formula & symmetry & system & method & remark & result \\
\hline
scheelite erbium orthovanadate & - & - & DFT-r2SCAN & - & maximum phonon frequency 921 cm-1; ω$_{LO}$,max at Γ 921 cm-1; arithmetic mean of the phonon frequencies 389 cm-1; Θ$_D$ from the first moment of the phonon DOS 746 K; largest phonon band gap 212 cm-1; ZPVE 72.3 meV/atom \\
MgZr4O9 & C2/m & - & DFT-r2SCAN & - & average volume per atom 11.8 Å^3/atom \\
Bi$_4$GeSe$_7$ & P$\bar{3}$m1, No. 164 & - & HSE06+SOC & - & intrinsic carrier density at 300 K 2.2e+16 per cm³; intrinsic carrier density at 600 K 9.6e+17 per cm³; intrinsic carrier density at 900 K 6.1e+18 per cm³ \\
half-Heusler DyNiBi & - & - & DFT-HSE06 & - & intrinsic carrier density at 300 K 7.2e+16 per cm³; intrinsic carrier density at 600 K 3.9e+18 per cm³; intrinsic carrier density at 900 K 1.9e+19 per cm³ \\
MgSnSe$_2$ & R$\bar{3}$m, No. 166 & - & DFT-r2SCAN & - & 1D u$_{rms}$(Mg) at 0 K 0.066 Å; 1D u$_{rms}$(Sn) at 0 K 0.047 Å; 1D u$_{rms}$(Se) at 0 K 0.048 Å \\
InMo$_3$Se$_3$ & P6$_3$/m, No. 176 & - & HSE06+SOC & - & intrinsic S at 300 K 9 uV/K; intrinsic S at 600 K 2 uV/K; intrinsic S at 900 K -1 uV/K \\
Er$_3$Ni$_6$Al$_2$ & Im$\bar{3}$m, No. 229 & - & DFT-r2SCAN & - & phonon energy ħω below which 50% of the resistivity ρ(77 K) arises 13 meV \\
ZnGeAsP & Cc, No. 9 & - & DFT-r2SCAN & - & nearest-neighbour Ge–P distance 2.34 Å; nearest-neighbour Zn–P distance 2.36 Å; nearest-neighbour Ge–As distance 2.43 Å \\
scheelite-type YVO4 & I41/a & holes & r²SCAN+SOC & - & peak τ-scaled power factor σS²/τ at 300 K 20 ×10¹⁰ W/(m K² s); peak τ-scaled power factor σS²/τ at 600 K 36 ×10¹⁰ W/(m K² s); peak τ-scaled power factor σS²/τ at 900 K 41 ×10¹⁰ W/(m K² s) \\
β-iron tetraphosphide & C2/c, No. 15 & electron transport & r²SCAN+SOC & The undoped crystal's own electrons and holes change the coefficient by 10 μV/K or more up to 10¹⁸ per cm³ at 900 K, and the second set's often at heavier doping and lower temperature too. Those values hang on the gap, and on giving electrons and holes the same relaxation time. r2SCAN usually makes a gap too narrow & Seebeck coefficient at 900 K and a carrier concentration of 1e+18 cm⁻³ -555 uV/K; Seebeck coefficient at 900 K and a carrier concentration of 1e+19 cm⁻³ -579 uV/K; Seebeck coefficient at 900 K and a carrier concentration of 1e+20 cm⁻³ -386 uV/K; Seebeck coefficient at 900 K and a carrier concentration of 1e+21 cm⁻³ -199 uV/K \\
wurtzite-stannite Cu2HgGeS4 & Pmn21 & at 300 K & DFT-r2SCAN & - & phonon thermal conductivity 1.7 W/(m K); isotope-pure lattice thermal conductivity (LTC) 1.7 W/(m K); lattice thermal conductivity including grain-boundary scattering (100 nm grains) 0.92 W/(m K); phononic thermal diffusivity 0.89 mm²/s; volumetric heat capacity at constant volume 1.90 MJ/(m³ K); mode-heat-capacity-weighted average anharmonic linewidth as a percentage of frequency 3.3 \\
V$_2$O$_5$ (vanadium pentoxide) & Cmcm, No. 63 & - & r²SCAN+rVV10 & - & percent change in lattice parameter a per 1% change in volume 0.01; percentage b-axis strain at 1% volumetric strain 0.90; percent expansion of the c axis for 1% volume expansion 0.09 \\